Q: What does optB86b-vdW give for Mo substituting for V in VW2GeSi5 (I4mm) (1 in 4) (remark: doubtful: it includes the strain energy of another functional's geometry)?
A: The substitution energy is -0.07 eV.

Task: estimate the r²SCAN result for the (100) surface of W3Mo (P4/nmm) (9.4 Å film).
Answer: work function φ 4.07 eV

Q: What does PBEsol give for Cr2MnZnF8 (C2/m, #12) (remark: not the ground state)?
A: The maximum atom-resolved spin moment is 4.295 μ_B.

Task: estimate the MS-B86bl result for the Y6NiBr10(001) surface (P-1, #2) (8.3 Å thin film) (remark: doubtful: it includes the strain energy of another functional's geometry).
Answer: surface energy 0.03 J m-2

Task: estimate the PET-OMat-S (machine-learned potential) result for AgGaSTe (I212121, #24).
Answer: Hill-averaged shear modulus G_H 14.02 GPa, VRH-averaged elastic modulus E 37.98 GPa, Poisson's ratio ν_H in the Hill approximation 0.354, longitudinal wave speed c_L in a polycrystal 3.437 km/s, aggregate shear-wave velocity V_S 1.632 km/s and θ_D from the mean sound velocity 183.1 K

Task: estimate the r²SCAN result for YSc5P6 (C2/m, #12).
Answer: N(E) within ~0.4 eV of E_F 0.110 states/eV per atom

Task: estimate the LDA result for a neutral Au vacancy in MgAuCu2 (P4/mmm) (32-atom cell, from the pure elements) (remark: doubtful: it includes the strain energy of another functional's geometry).
Answer: formation enthalpy 2.11 eV

Task: estimate the r²SCAN result for the Al2S3(100) surface (C2/m, #12) (14.9 Å thin film).
Answer: VBM depth below vacuum 6.46 eV